According to hybrid DFT (HSE06), Ag2ZrTe3 (silver zirconium telluride) [C2/m] has a calculated energy gap of 0.9 eV.

At the hybrid DFT (HSE06) level, La12Y11InO24(O2)12 [Cm] shows a calculated energy gap of 5.0 eV.